## Hf2Se3S, ultrathin sheet
TPSS results
remark: doubtful: it includes the strain energy of another functional's geometry
mixing energy relative to isostructural HfS2 and HfSe2 sheets: 0.458 meV/atom